Calculated properties

Within HSE06, as a correction to r²SCAN+rVV10, the (0001) face of LaMoS14Ta3W3 in P63/m is found to have an ionisation energy by HSE06 at the most stable face of 3.43 eV and an electron affinity by HSE06 of 1.90 eV. Within r²SCAN, the (11-22) face of Co6Ge6Ti in P6/mmm is found to have a work function of 4.67 eV.